First-principles data

Within TASK, interstitial O near the interface of amorphous Al2O3 on amorphous InGa3Zn2O8 (1.6 Å into the amorphous InGa3Zn2O8 from interface 2, bonded to 1 O at charge +2, bonded to 2 Ga + 1 Zn at charge -2) (remark: one site in one model; shallow levels aren't counted; includes a wider rearrangement of the stack) is found to have a stable charge with the Fermi level at the VBM of amorphous InGa3Zn2O8 of 2 e and a stable charge with the Fermi level at the CBM of amorphous InGa3Zn2O8 of -2 e.
oxygen vacancy (V_O) close to the interface between amorphous HfO2 and amorphous InGa3Zn2O8 (z = 4.1 Å into a-InGa3Zn2O8 (z = 0 at interface 1), bonding neighbors: 1 Ga, 2 In) was studied in TASK (remark: one site in one model; shallow levels aren't counted; a nearby site is lower; a lower structure may be missing), where its stable charge with the Fermi level at the VBM of amorphous InGa3Zn2O8 equals 2 e and its stable charge with the Fermi level at the CBM of amorphous InGa3Zn2O8 equals 0.00 e.